Calculated properties

DFT (r2SCAN) run on TbNiGa2 in Cmcm (remark: 4f moments left out) finished: magnetization M = 0.00 μ_B/atom
DFT (r2SCAN) run on Sc2Pt2Hg in P4mm finished: ρ_calc = 11.94 g/cm^3, ΔE vs. competing phases = 49 meV atom⁻¹, cohesive energy (E_coh) = 4.98 eV per atom, Fermi-level density of states = 0.46 per eV per atom
r²SCAN+rVV10 run on CrB-type VB finished: ρ_calc = 5.74 g/cm^3, ΔE vs. competing phases = -57 meV atom⁻¹, cohesive energy (E_coh) = 6.55 eV per atom, Fermi-level density of states = 0.28 per eV per atom; vs experimental value: density 5.6 g/cm³
DFT-PBE run on AcRh in Pm-3m finished: ρ_calc = 10.66 g/cm^3, ΔE vs. competing phases = 145 meV atom⁻¹, cohesive energy (E_coh) = 5.20 eV per atom, Fermi-level density of states = 0.62 per eV per atom